Cd3BeS4 (I-42m), holes
functional: HSE06+SOC
Seebeck coefficient at 600 K (doping 1e+18 per cm³): 690 μV/K
Seebeck coefficient at 600 K (doping 1e+19 per cm³): 492 μV/K
Seebeck coefficient at 600 K (doping 1e+20 per cm³): 302 μV/K
Seebeck coefficient at 600 K (doping 1e+21 per cm³): 142 μV/K

orthorhombic Ba4RhSbO8 (Cmmm, #65), n-type conduction
functional: HSE06+SOC
Seebeck coefficient at 600 K (doping 1e+18 per cm³): -614 μV/K
Seebeck coefficient at 600 K (doping 1e+19 per cm³): -416 μV/K
Seebeck coefficient at 600 K (doping 1e+20 per cm³): -218 μV/K
Seebeck coefficient at 600 K (doping 1e+21 per cm³): -47 μV/K